Simulation summary

1. monoclinic hafnium oxide, carbon–vacancy defect pair (CO–VO), charge +1, spin 1/2, on the O site with 4 Hf at a mean 2.20 Å and the O site with 3 Hf at a mean 2.08 Å, about C1 symmetry, nucleus: O with 4 Hf at 2.14 to 2.26 Å, 2.59 Å from the atom with the most spin: DD-PBE0 on HSE06 geometries (remark: this charge is never the stable one) ¹⁷O A_iso -27.8 MHz, ¹⁷O dipolar hyperfine coupling T (A∥ = a_iso + 2T) -9.86 MHz, ¹⁷O C_Q 0.88 MHz, Voronoi atomic spin population ρ 0.064 electrons
2. alpha-quartz silica (P3221), boron–carbon defect pair (BSi–CO), charge 0, spin 1/2, about C1 symmetry, nucleus: O with 1 C at 1.38 Å and 1 Si at 1.63 Å, 1.38 Å from the atom with the most spin: r²SCAN on HSE06 geometries (remark: in a test radical the isotropic part was over 25% off the all-electron value) ¹⁷O A_iso -29.6 MHz, ¹⁷O dipolar hyperfine coupling T (A∥ = a_iso + 2T) -20.9 MHz
3. α-alumina, fluorine–hydrogen defect pair (F_O–H_i), charge +1, spin 1/2, about C1 symmetry, nucleus: O with 4 Al at 1.86 to 1.98 Å and 1 H at 2.05 Å, 2.05 Å from the atom with the most spin: r²SCAN on HSE06 geometries (remark: this charge is never the stable one; in a test radical the isotropic part was over 25% off the all-electron value) ¹⁷O A_iso -30.6 MHz, ¹⁷O dipolar hyperfine coupling T (A∥ = a_iso + 2T) -7.93 MHz
4. B4 zinc oxide, tin–vacancy defect pair (SnZn–VZn), charge +2, spin 1, about Cs symmetry, nucleus: O with 4 Zn at 1.95 to 1.99 Å, 3.0 Å from the atom with the most spin, mean of 2 alike: HSE ¹⁷O A_iso -2.41 MHz, ¹⁷O dipolar hyperfine coupling T (A∥ = a_iso + 2T) -3.27 MHz, ¹⁷O C_Q -0.60 MHz, η 0.57, Voronoi atomic spin population ρ 0.035 electrons, s-orbital spin population in the atom's PAW sphere 0.001 electrons
5. sinoite (disilicon dinitride oxide), boron–vacancy defect pair (BSi–VN), charge -1, spin 1/2, about C1 symmetry, nucleus: O with 2 Si at 1.61 to 1.65 Å, 4.71 Å from the atom with the most spin: HSE (remark: this charge is never the stable one) ¹⁷O A_iso -37.9 MHz, ¹⁷O dipolar hyperfine coupling T (A∥ = a_iso + 2T) -5.16 MHz, ¹⁷O C_Q -4.92 MHz, η 0.31, Voronoi atomic spin population ρ 0.036 electrons, s-orbital spin population in the atom's PAW sphere 0.004 electrons
6. InGaZnO4 (IGZO) (P2/m), zinc–zinc defect pair (ZnGa–ZnGa), Ga and Zn ordered in rows, charge -1, spin 1/2, about Cs symmetry, nucleus: O with 1 Zn at 1.98 Å and 3 In at 2.17 Å, 2.87 Å from the atom with the most spin: HSE ¹⁷O A_iso -5.40 MHz, ¹⁷O dipolar hyperfine coupling T (A∥ = a_iso + 2T) -5.91 MHz, ¹⁷O C_Q -0.26 MHz, η 0.17, Voronoi atomic spin population ρ 0.031 electrons, s-orbital spin population in the atom's PAW sphere 0.001 electrons